formula & case & theory & effective CN of Zr & average bond length of Zr [Å] & effective CN of O & average bond length of O [Å] \\
\hline
antipolar orthorhombic (Pbca) ZrO2 with uncompensated vacancies on 3.12% of the O sites & clamped to the polar phase's (001) plane at 0% biaxial strain, in its own lowest orientation, Zr32O62 cell & r2SCAN+rVV10 & 6.6 & 2.147 & 3.4 & 2.145 \\